We ran r2SCAN on a neutral vacancy on the antimony sublattice (V_Sb) (site 6 of 7) in In₇GaAsSb₇ (space group #8) (48-atom cell, μi = μi(pure element)) (remark: doubtful) and found that its defect formation enthalpy ΔHf is 2.94 eV. We ran LDA on a neutral vacancy on the indium sublattice (V_In) in CsCl-type YIn (simulation box of 32 atoms) and found that its DOS within ~0.4 eV of EF is 0.660 states/eV per atom. When FePd2Al4 (space group R-3m) is calculated with r2SCAN, the density ρ is 6.137 g cm⁻³, the mean nearest-neighbour (NN) spacing is 2.535 Å and the average distance from Fe to its 14 nearest neighbors is 2.715 Å. We ran HSE06 on a lead-for-aluminum substitution (Pb_Al) in SrAl₂P₂ (space group #194) (1 in every 12 substituted) and found that its calculated highest occupied to lowest unoccupied eigenvalue gap is 0.000 eV. When GeSb₄Se₄ (space group #164) is calculated with revPBE0, the calculated highest occupied to lowest unoccupied eigenvalue gap is 0.127 eV. We ran r2SCAN on Zr₄TaC₄ (space group #87) and found that its lattice parameter a is 7.298 Å, its unit cell dimension c is 4.742 Å, its density ρ is 7.808 g cm⁻³, its mean nearest-neighbour (NN) spacing is 2.213 Å and its min. internuclear distance is 2.211 Å. When a silicon-for-arsenic substitution (Si_As) (site 1 of 2) in Ga₂Al₂As₃Sb (space group #35) (1 in every 12 substituted) is calculated with PBEsol (remark: doubtful), the substitution energy E_sub is 1.42 eV. When a neutral Si vacancy (site 1 of 5) in SnSi5C6 (space group Cm) (36-atom cell) is calculated with PBEsol (remark: doubtful: the moment doesn't fit the electron count, so bands are partly filled on this k-mesh), the calculated maximum gap around the Fermi energy is 1.330 eV and the calculated highest occupied to lowest unoccupied eigenvalue gap is 0.000 eV.